Calculated properties

Compound, Symmetry, Theory, Average volume per atom [A^3/atom]
cubic V6RuCo, "Pm-3, #200", r²SCAN, 12.9
tetragonal Mn5Fe2Ni7, "P4/mmm, #123", PET-OMat-S (machine-learned potential), 12.1